Formula; Space group; Functional; Energy of formation [eV per atom]
YbRuIrSi₂; I4̄m2, no. 119; r2SCAN meta-GGA; -1.02
ordered Hf₀.₂₅Ti₀.₇₅N; Pm3̄m, no. 221; r2SCAN meta-GGA; -1.90
LaAc₂ThP₄; P2/m, no. 10; r2SCAN+rVV10; -1.77
Pd₈Sb₂Se; C2/m, no. 12; r2SCAN meta-GGA; -0.33